Formula  Symmetry  Method  σSH (r2SCAN) [ħ/e S/cm]  Collinear spin Hall conductivity from r2SCAN with spins parallel to the spin current [ħ/e S/cm]
HgPt2O6  Pnnm  r²SCAN, intrinsic part, bands filled at 300 K  209  183
La2PoTe3  P-4m2, No. 115  r²SCAN, intrinsic part, bands filled at 300 K  -21  127
Ta2Se  P4/nmm  r²SCAN, intrinsic part, bands filled at 300 K  -381  416
In4Bi3  I-43d, No. 220  r²SCAN, intrinsic part, bands filled at 300 K  1201  0
ThBiSb  I4/mmm, No. 139  r²SCAN, intrinsic part, bands filled at 300 K  188  326
CdBi3  Pm-3m, No. 221  r²SCAN, intrinsic part, bands filled at 300 K  399  0
Nb3WO5  Amm2, No. 38  r²SCAN, intrinsic part, bands filled at 300 K  -183  245
Pb4Bi3  I-43d, No. 220  r²SCAN, intrinsic part, bands filled at 300 K  987  0